{"formula": "strontium orthostannate", "sg": "P4₂/ncm, No. 138", "case": "K_Sr, 1 in every 8 substituted", "xc": "DFT (r2SCAN)", "total magnetic moment per cell [μB]": 1, "largest atomic spin magnetic moment [μB]": 0.184}